First-principles data

| Compound | Symmetry | Case | Theory | Remark | Result |
|---|---|---|---|---|---|
| adsorbate-free CoSi₂(111) cut to expose an intact Si-Co-Si sandwich layer | - | W atom (in F5W; bonded to 5 F, and to Co of the surface) of reacted WF6 (split into F5W (on Co and Si) and F (on Si)), adsorbed at an areal density of 0.91/nm² | PBEsol ΔSCF on r²SCAN+rVV10 geometries | its lab check passed, but had no case like this; its calibration, in a metal, may not carry over; other products may be lower; less sure for a transition metal in a compound | W 4f7/2 binding energy (referenced to the Fermi level, calibrated to one measured line) 33.64 eV |
| bare Mo(110) | - | surface Mo atom (bonded to 10 Mo, and to C and O of the adsorbate; level with the adsorbate-free surface's top heavy atom; one of 3 alike) beside the adsorbed product of the step CoCp(CO)2 → Co(C5H5)(CO)* + CO*, coverage 0.89 per nm² | RPBE ΔSCF on r²SCAN+rVV10 geometries | its lab check passed, but had no case like this; the product may have lower forms | Mo 3d5/2 binding energy (referenced to the Fermi level, calibrated to one measured line) 227.83 eV; XPS chemical shift of Mo 3d5/2 from the substrate component -0.06 eV |
| cubic Cu | No. 225 | freestanding 1.24-nm-thick (111)-oriented thin film, 6 atomic layers thick, top surface covered by an ordered fluorine overlayer at 9 atoms nm⁻², T = 300 K, current ∥ [101̄] | PBEsol on rescaled r²SCAN geometries | not checked against measurements | ballistic Landauer conductance per width 13.9 G₀/nm; ballistic electrical conductance divided by cross-section area 0.872 ×10¹⁵ S/m²; specific ballistic conductance (G/A) divided by its bulk value 0.737; relative conductivity σ/σ_bulk (constant-τ approximation, same τ for both) 0.554; ballistic conductance normalized to the clean-film value in the same crystallographic direction 0.716 |
| asymmetric 35.4° Σ27 (1 4̄ 1)/(1̄1 4̄ 5) CSL boundary containing Al in place of Ru in CsCl-type RuAl | - | lowest-energy configuration found, 3.53 antisites/nm² | RPBE | not checked against measurements | segregation energy averaged over the antisite atoms (from a substitutional site in bulk RuAl, negative = favourable) -0.96 eV |
| 4.5×10²⁰ cm⁻³ N-doped SiC (polytype 3C, F-43m, Si-site dopant fraction 0.926%) | - | periodic impurity array (q = 0), undoped r2SCAN latt. params., site sym. 3m, w/o SOC | DFT-r2SCAN | not checked against measurements | E_V(doped) − E_V(undoped) with the host cores aligned 0.000 eV; remaining spectral weight at the top of the valence band 86 %; nitrogen character of the valence band edge 0.8 %; VB edge exchange splitting (minority spin minus majority spin) -0.064 eV; CBM shift upon doping, with host-core alignment 0.037 eV; band-unfolding weight of the CBM state 96 % |
| monoclinic Al₃YN₄ | No. 8 | interstitial fluorine, atomically ordered alloy | DFT-r2SCAN | the spin is unsure; a lower state may be missing | number of singly occupied orbitals in the -1 charge state 0.0 |
| wurtzite-type GaN with zinc substituted on 16.7% and titanium on 16.7% of the cation sites | - | fully relaxed, single Ga₃₂Zn₈Ti₈N₄₈ SQS | DFT-PBEsol | the same calculation in r2SCAN+rVV10 missed its lab check | ε_xx^∞ (x ⊥ c) 6.77; extraordinary component of the high-frequency dielectric tensor, E ∥ c 7.07 |
| amorphous SiO2 with 4.1 OH per nm² | - | reaction [C2H3O2]* + Ru(tmm)(CO)3 → [C2H3O2]Ru(tmm)(CO)2* + CO (Ru(tmm)(CO)3 = tricarbonyl(trimethylenemethane)ruthenium) at a full inhibitor layer of acetic acid (bound by AcOH + OH* → C2H3O2* + H2O; 3.4 per nm²), 1.45 nm² cell | HSE06-D3(BJ)//r²SCAN+rVV10 | not checked against measurements; an unconfirmed saddle; one patch of a glass that a learned potential made; the slab has a lower form | ΔE_TS (vs. separated reactants) 1.24 eV; E_a from the adsorbed state 1.89 eV |
| Hf₀.₅Zr₀.₅O₂:Al,F (Pbcn, Al cation fraction 12.5%, F anion fraction 6.25%) | - | fully relaxed, single Hf₁₄Zr₁₄Al₄O₆₀F₄ SQS | HSE06 on r²SCAN+rVV10 geometries | not checked against measurements; a more distorted form of the stress-free polar phase is lower | HOMO energy relative to the polar Pca2_1 phase, anion-aligned -0.05 eV; ΔE_C relative to the polar Pca21 phase (aligned at the anions) 0.08 eV |
| diamond cubic Si | No. 227 | sulfur–nitrogen defect pair (S(Si)–N(Si)), charge 0, C3v symmetry, local vibrational mode: the only one, 2-fold degenerate | DFT-r2SCAN | - | harmonic ¹⁴N → ¹⁵N isotope shift for the defect N atom -17.7 cm^-1 |
| hexagonal Ru₃LaSi₂ | No. 191 | DFT-r2SCAN optimised crystal structure | DFT-PBEsol | - | Sharvin conductance per unit area through the (0001) plane 0.315 ×10¹⁵ S/m²; Sharvin conductance per unit area through the (101̄0) plane 0.190 ×10¹⁵ S/m²; Sharvin conductance per unit area through the (112̄0) plane 0.189 ×10¹⁵ S/m²; Sharvin conductance per unit area through the (101̄1) plane 0.297 ×10¹⁵ S/m² |
| hcp-Ru(0001)/rocksalt-TiC(001) (4 atomic layers)/hcp-Ru(0001) junction | - | bottom/middle/top, surface cell ratio 15:10:15, ε_max = 1.8%, in-plane rotation of close-packed rows between adjacent crystals 4° (lower interface), 4° (upper interface) | RPBE | the same calculation in r2SCAN missed its lab check; an idealized interface | W_adh (TiC/upper Ru) 2.61 J/m² |
| gas-phase dissociative electron attachment e⁻ + triaz → CH3CHNNNCH(CH3)2⁻ + CH3 | - | parent molecule: the neutral radical of the 1,3-diisopropyltriazenido ligand | PBE0-D3(BJ)//ωB97X-D3(BJ) | not checked against measurements | thermochemical reaction threshold ΔE(0 K) 1.08 eV |
| α-Al₂O₃ | - | fluorine substitutional on oxygen, direction-averaged, q = +1, n_def = 1e20 cm⁻³, carrier-phonon scattering not included | HSE06 (partly with r²SCAN force constants) + T-matrix and Boltzmann transport | the same calculation in r2SCAN missed its lab check on dopants that give free carriers; the defect's scattering is probably a little low | decrease in the lattice contribution to the thermal conductivity at 300 K 6.3 %; extra thermal resistivity at T = 300 K 1.8 m K/kW |
| bare GaP(110) | - | recoil ejection of P from the surface, kick along the outward normal to the P atom, which has 3 P-Ga bonds to the surface and lies 0.01 Å below the highest atom, 1.25 nm² cell at 0 K, one trajectory after a recoil of 8.15 eV | r²SCAN molecular dynamics | - | atomic-sphere magnetic moment of the P at t = 7.69 fs 0.00 μ_B; atomic-sphere magnetic moment of the P at t = 16.18 fs 0.00 μ_B; atomic-sphere magnetic moment of the P at t = 24.52 fs 0.26 μ_B; atomic-sphere magnetic moment of the P at t = 36.72 fs 0.85 μ_B; atomic-sphere magnetic moment of the P at t = 51.26 fs 1.03 μ_B; atomic-sphere magnetic moment of the P at t = 70.74 fs 1.11 μ_B |
| monoclinic ordered Hf₀.₅Zr₀.₅O₂ | No. 7 | gallium substitutional on hafnium, total spin moment of 0 μB in the -1 charge state and 1 μB in the -2 charge state | DD-r²SCAN | one charge is never the lowest (negative U); such values missed their lab check | Franck-Condon photoionization energy for electron release from charge -2 1.94 eV |
| gaseous MoCl5(NHMe2) | - | name: pentachloro(dimethylamine)molybdenum | ωB97M-V//ωB97X-D3(BJ) | not checked against measurements; far from the other functionals; a ground state's spin is unsure | adiabatic ionisation energy 8.89 eV |
| molecule of O₂ occupying an interstice of a low-density amorphous InGaZnO₄ network (mass density 5.24 g/cm³) | - | adjacent to a void, where the charge 0 state is a triplet O₂ molecule with no metal bound to either O | DFT-HSE06 | a learned potential made the glass; not checked against measurements, and a related check on crystals missed; one site in one model | (0/2−) defect level below the bottom of the conduction band 0.30 eV; (0/−) defect level below the bottom of the conduction band 0.25 eV; (−/2−) defect level below the bottom of the conduction band 0.35 eV |
| F interstitial in amorphous In-Ga-O (In:Ga = 1:5) | - | fluoride site at q = -1, F–In bond lengths 2.15 and 2.30 Å, Fermi level at the CBM, referenced to ½F₂ | DD-PBE0 | a learned potential made the glass; not checked against measurements; one site in one model | E^f (q = -1) -3.48 eV |
| bare, unpassivated (100) MgO | - | reacted CF2 (split into CO (with O from the slab, on Mg) and 2 × F (on Mg)), adsorbed at an areal density of 0.71/nm² | r²SCAN on r²SCAN+rVV10 geometries | other products may be lower | ΔE_vac relative to the adsorbate-free surface 0.68 eV |
| NbN | P-6m2 | W migration by the vacancy mechanism, on Nb's site, paired with a vacancy of Nb | PBEsol on r²SCAN geometries | the same calculation in r2SCAN missed its lab check | extrinsic diffusion activation energy (fixed vacancy concentration) 3.18 eV |
| layered hexagonal (held flat) AlN with B on 8.33% of the cation sites | - | clamped to the wurtzite phase's (0001) plane at -3% biaxial strain, one quasi-random Al44B4N48 cell | r²SCAN+rVV10 | not checked against measurements | ΔE vs. wurtzite film 590.5 meV per formula unit |
| a-SiOC (9 at.% C, H-free, Si₄₂C₁₀O₆₄ supercell) | - | one H2 molecule | transition-state theory on r²SCAN on r²SCAN+rVV10 geometries | not checked against measurements; the glass is a bond-switching model; uncertain by an order of magnitude or more; a real film may be far more permeable | 5-cell median of log₁₀ permeability at 25 °C in the dilute limit, with permeability in mol·m/(m²·s·Pa) -18.4; 5-cell median of log₁₀ permeability at 200 °C in the dilute limit, with permeability in mol·m/(m²·s·Pa) -16.5; 5-cell median of log₁₀ permeability at 400 °C in the dilute limit, with permeability in mol·m/(m²·s·Pa) -15.4; 5-cell median of log₁₀ permeability at 900 °C in the dilute limit, with permeability in mol·m/(m²·s·Pa) -14.3 |
| the reactant complex of the gas-phase silylation InCl3 + SiH2Cl2 → In(SiHCl2)Cl2 + HCl | - | singlet | ωB97M-V//ωB97X-D3(BJ) | not checked against measurements | H(298 K) − ΣH(free reactants, 298 K) -37.1 kJ mol⁻¹ |